First-principles data

| Compound | Space group | System | Method | Result |
|---|---|---|---|---|
| PbNiCoCd | F4̄3m, No. 216 | on the lattice of CdRhNiPb | DFT (LDA) | DOS near EF (about ±0.2 eV) 0.870 states/eV per atom; mean Fermi speed 3.300 10⁵ m/s; spin polarisation near the Fermi level -31.07 %; largest local spin magnetic moment μ_spin 0.807 Bohr magnetons |
| ZnPt2In | Pmm2 | - | DFT-PBEsol | DOS near EF (about ±0.2 eV) 0.268 states/eV per atom; mean Fermi speed 10.55 10⁵ m/s |
| Li₄Pt₂Ba | I4/mmm, No. 139 | - | SCAN | DOS near EF (about ±0.2 eV) 0.490 states/eV per atom |
| TiVSi | P4/nmm | - | MS2 | DOS near EF (about ±0.2 eV) 0.528 states/eV per atom |
| Y2PdGa | Amm2 | - | DFT-HSE06 | DOS near EF (about ±0.2 eV) 0.549 states/eV per atom; mean Fermi speed 3.903 10⁵ m/s |
| PdWHf₂ | P4/mmm, No. 123 | +1.5% uniaxial strain along [110] | DFT-r2SCAN | DOS near EF (about ±0.2 eV) 0.645 states/eV per atom; mean Fermi speed 4.647 10⁵ m/s; ΔE vs. the undeformed cell 2.393 meV/atom; stress along the uniaxial loading direction (positive for tension) 2.707 GPa |
| A15 AuNb₃ | - | +1% biaxial strain in the (110) plane | DFT-HSE06 | DOS near EF (about ±0.2 eV) 1.250 states/eV per atom; ΔE vs. the undeformed cell 2.384 meV/atom; average in-plane stress (tensile positive) 2.488 GPa |
| Au₃CaSi | I4mm, No. 107 | - | mBEEF | DOS near EF (about ±0.2 eV) 0.342 states/eV per atom |
| Ta₃CN₂ | Amm2, No. 38 | - | DFT-HSE06 | DOS near EF (about ±0.2 eV) 0.167 states/eV per atom |
| InAg₂ | Cmcm, No. 63 | - | DFT (LDA) | DOS near EF (about ±0.2 eV) 0.278 states/eV per atom |
| NbCo3Si4 | R3 | - | vdW-DF3-opt2 | DOS near EF (about ±0.2 eV) 0.831 states/eV per atom |
| Mo₂Si | P6̄2m, No. 189 | - | OFR2 | DOS near EF (about ±0.2 eV) 0.592 states/eV per atom |